First-principles data

We ran RPBE on r2SCAN geometries on In on Hf's site in HfN in Fm-3m (rich limits set by the pure elements or spontaneous vacancies, ignoring other compounds) (remark: not checked against measurements) and found that its In impurity formation energy in the Hf-rich limit, referenced to bulk In is 4.71 eV and its In impurity formation energy in the N-rich limit, referenced to bulk In is 3.94 eV.